{"compound": "free pair of neutral hydrogen and yttrium atoms", "system": "lowest-energy state found, zero impact parameter, as a function of c.m. collision energy", "method": "scalar-relativistic PBE0", "remark": "not checked against measurements", "distance of closest approach at 1 eV [Å]": 1.275, "distance of closest approach at 3 eV [Å]": 1.177, "distance of closest approach at 10 eV [Å]": 0.982, "distance of closest approach at 30 eV [Å]": 0.755, "distance of closest approach at 100 eV [Å]": 0.518, "distance of closest approach at 300 eV [Å]": 0.3257}
{"compound": "LuCd3", "space_group": "Cmcm", "system": "r2SCAN-relaxed structure, c < a < b", "method": "LAK", "resistivity–mean free path product for transport along a, constant-λ approximation [×10⁻¹⁶ Ω m²]": 22.9, "product of bulk resistivity and electron mean free path for current along b, with constant mean free path [×10⁻¹⁶ Ω m²]": 17.0, "ρ₀λ product along c (constant mean free path approximation) [×10⁻¹⁶ Ω m²]": 11.2, "product of bulk resistivity and electron mean free path ρ_0λ (constant λ, conductivity averaged over directions) [×10⁻¹⁶ Ω m²]": 15.6}